formula; space group; case; theory; density of states N(E) averaged over approximately EF ± 0.2 eV [states/eV per atom]
Mg-Pd-Ga-Al compound Mg3PdGa2Al3; P-62m, no. 189; (10-10)-oriented surface, 11.9 Å thin film; HLE17; 0.365
tantalum cobalt telluride (TaCoTe5); Cmcm, no. 63; 2D sheet, 1 ML; DFT-HSE06; 0.386